Computed values

SevenNet-0 (machine-learned potential) run on Ir₂AgCu₄ (space group R3m) finished: elastic tensor component C44 = 28.24 GPa, ν_VRH = 0.381, longitudinal wave speed cL in a polycrystal = 4.045 km s⁻¹, polycrystalline transverse sound velocity = 1.775 km s⁻¹, Debye temperature from elastic wave velocities = 249.1 K